Crystal, System, Functional, Remark, Result
aqueous cleavage of the Si-H bond of Si(OSiH3)3-H (a cluster model of silicon's native oxide) by HF with acetic acid, "3 additional explicit water molecules, 1 M preassociated etchant, associative pathway", PBE0-D3(BJ)/SMD//B3LYP-D4, this method missed its lab check; the change with temperature is unreliable, "log10 of the Eyring rate per bond in s⁻¹ (80 °C, 1 mol/L of preassociated etchant) -0.3"
cubic AlP, point defect H(P), r²SCAN with HSE06 band edges, a further charge may be stable, highest stable charge 2 e
pristine RuAl(110), "surface Ru atom (bonded to H, 6 Al and 4 Ru; level with the adsorbate-free surface's top heavy atom; one of 2 alike) beside intact adsorbed HNEt2, adsorbed at an areal density of 1.00/nm²", r²SCAN ΔSCF on r²SCAN+rVV10 geometries, "its lab check passed, but had no case like this", core-level Ru 3d5/2 binding-energy shift (relative to the substrate's own line) -0.13 eV; initial-state part of the Ru 3d5/2 shift (relative to the substrate's own line) -0.02 eV; final-state (screening) part of the Ru 3d5/2 shift (relative to the substrate's own line) -0.11 eV
gaseous WO2H⁻, anion of: hydridodioxotungsten, ωB97M-V//ωB97X-D3(BJ), a ground state's spin is unsure; spin-contaminated, ground-state spin multiplicity 1